Nb2CSi [P63/mmc] by PET-OMAD-S (machine-learned potential) -> lowest optical phonon at the zone centre (negative if imaginary) 104.7 cm⁻¹
CuPd6Fe2 [Fmmm] by GGA-PBEsol -> lowest optical phonon at the zone centre (negative if imaginary) 104.5 cm⁻¹
Zn6Se5Te [P31m] by GGA-PBEsol -> lowest optical phonon at the zone centre (negative if imaginary) 51.03 cm⁻¹
Ni2RhSc3 [P4/mmm] by GGA-PBEsol -> lowest optical phonon at the zone centre (negative if imaginary) 94.97 cm⁻¹
IrSr6Ba8 [R-3] by GGA-PBEsol -> lowest optical phonon at the zone centre (negative if imaginary) 39.58 cm⁻¹
Mn4FeNi5 [P4/mmm] by GGA-PBEsol -> lowest optical phonon at the zone centre (negative if imaginary) 80.56 cm⁻¹
InYSe2 [R3m] by GGA-PBEsol -> lowest optical phonon at the zone centre (negative if imaginary) 48.63 cm⁻¹
W6Ta [R-3] by EAM (force field) -> lowest optical phonon at the zone centre (negative if imaginary) 100.1 cm⁻¹